DFT results

When Mg2Rh9Zn (P4/mmm) is calculated with DFT (r2SCAN), the plasma frequency is 5.04 eV, the rms Fermi velocity is 3.46 ×10⁵ m/s, the resistivity times mean free path is 7.75 ×10⁻¹⁶ Ω m², the lowest plasma frequency is 4.77 eV, the highest plasma frequency is 5.17 eV and the resistivity times mean free path along best axis is 7.50 ×10⁻¹⁶ Ω m². When YSe (yttrium monoselenide) (P6₃/mmc) is calculated with DFT (r2SCAN), the plasma frequency is 2.68 eV, the rms Fermi velocity is 4.74 ×10⁵ m/s, the resistivity times mean free path is 36.1 ×10⁻¹⁶ Ω m², the lowest plasma frequency is 2.02 eV, the highest plasma frequency is 2.95 eV and the resistivity times mean free path along best axis is 32.1 ×10⁻¹⁶ Ω m². We ran DFT (r2SCAN) on CaZrRh₂ (P4/mmm) and found that its plasma frequency is 4.15 eV, its rms Fermi velocity is 5.81 ×10⁵ m/s, its resistivity times mean free path is 17.8 ×10⁻¹⁶ Ω m², its lowest plasma frequency is 3.70 eV, its highest plasma frequency is 4.93 eV and its resistivity times mean free path along best axis is 12.3 ×10⁻¹⁶ Ω m². When ScZrPdAu (Pmm2) is calculated with DFT (r2SCAN), the plasma frequency is 3.61 eV, the rms Fermi velocity is 3.67 ×10⁵ m/s, the resistivity times mean free path is 15.2 ×10⁻¹⁶ Ω m², the lowest plasma frequency is 2.58 eV, the highest plasma frequency is 4.56 eV and the resistivity times mean free path along best axis is 10.4 ×10⁻¹⁶ Ω m². When MgIr₂Sn (P4/mmm) is calculated with DFT (r2SCAN), the plasma frequency is 5.00 eV, the rms Fermi velocity is 7.17 ×10⁵ m/s, the resistivity times mean free path is 14.9 ×10⁻¹⁶ Ω m², the lowest plasma frequency is 4.22 eV, the highest plasma frequency is 6.27 eV and the resistivity times mean free path along best axis is 8.93 ×10⁻¹⁶ Ω m². When Ag₄Au₃Zn (C2/m) is calculated with DFT (r2SCAN), the plasma frequency is 7.91 eV, the rms Fermi velocity is 12.2 ×10⁵ m/s, the resistivity times mean free path is 10.0 ×10⁻¹⁶ Ω m², the lowest plasma frequency is 7.47 eV, the highest plasma frequency is 8.19 eV and the resistivity times mean free path along best axis is 9.18 ×10⁻¹⁶ Ω m². We ran DFT (r2SCAN) on Y₂MgGa₂ (P4/mbm) and found that its plasma frequency is 3.16 eV, its rms Fermi velocity is 4.03 ×10⁵ m/s, its resistivity times mean free path is 20.6 ×10⁻¹⁶ Ω m², its lowest plasma frequency is 2.76 eV, its highest plasma frequency is 3.84 eV and its resistivity times mean free path along best axis is 13.4 ×10⁻¹⁶ Ω m². We ran DFT (r2SCAN) on AgZnAl₄ (C2/m) and found that its plasma frequency is 8.96 eV, its rms Fermi velocity is 12.2 ×10⁵ m/s, its resistivity times mean free path is 7.90 ×10⁻¹⁶ Ω m², its lowest plasma frequency is 8.59 eV, its highest plasma frequency is 9.55 eV and its resistivity times mean free path along best axis is 7.16 ×10⁻¹⁶ Ω m².